Simulation summary

Formula & Symmetry & Case & Method & Remark & Result \\
\hline
Hf2PtSe4Te2 & Cm & - & rVV10 & without LO-TO splitting & highest optical phonon frequency at Γ 222 1/cm \\
CaSrNI(11$\bar{2}$0) & R$\bar{3}$m & 7.7 Å thick layer & DFT-HSE06 & - & γ$_{surf}$ 0.46 J/m^2 \\
Al$_{2}$LaSi$_{2}$ & P$\bar{3}$m1 & - & DFT-r2SCAN & - & density of states within about 0.4 eV of the Fermi energy 0.327 states/eV per atom \\
Sn$_{2}$Cu$_{2}$Mg$_{2}$Sr & R$\bar{3}$m & - & optB86b-vdW & doubtful: it includes the strain energy of another functional's geometry & formation enthalpy -0.32 eV/atom \\
Ni$_{5}$Pt$_{6}$Mo(0 0 1) & Immm & 11.4 Å thick layer & DFT-r2SCAN & doubtful & electron work function 5.10 eV \\
ZnPt$_{2}$Sc & P4/mmm & neutral Zn-on-Pt antisite defect, 32-site supercell, all Δμ = 0 relative to the elemental phases & DFT-PBEsol & - & formation energy E$_{f}$ 1.45 eV \\
Sn$_{5}$Cu$_{2}$AgAu$_{4}$ & P3m1 & neutral Cu vacancy (next to 3 Ag, 2 Au and 3 Sn), 36-site supercell, all Δμ = 0 relative to the elemental phases & r2SCAN+D3(BJ) & - & formation energy E$_{f}$ 0.32 eV \\
ordered Ba$_{0.5}$Sr$_{0.5}$Au$_{2}$ & - & (100) slab, ~7 Å thick ({11-20} of the parent hexagonal lattice) & DFT-PBEsol & - & electron work function 3.34 eV \\
PtTiO$_{4}$(1 1 0) & I4$_{1}$md & 13.8 Å thick layer & DFT-PBEsol & - & valence band maximum below the vacuum level 6.88 eV \\
HfWZn4 & F-43m & - & DFT-PBEsol & doubtful: the average over energy may be far from the value at the Fermi level itself, and can even change the other way & density of states within about 0.4 eV of the Fermi energy 0.623 states/eV per atom \\
CaNi4O8 & R-3m & - & optB86b-vdW & - & density of states within about 0.4 eV of the Fermi energy 0.622 states/eV per atom; spin polarization around the Fermi energy 35.69 %; highest spin moment of any atom 1.145 μ_B \\
brucite-type H$_{2}$CoO$_{2}$ & - & nanosheet, 3-layer-thick film & DFT (LDA) & - & density of states within about 0.2 eV of the Fermi energy 0.881 states/eV per atom; spin polarization around the Fermi energy -99.94 %; highest spin moment of any atom 2.552 μ_B \\